First-principles data

NaAlP (C2/m) by DFT-r2SCAN => volume 22 Å³ per atom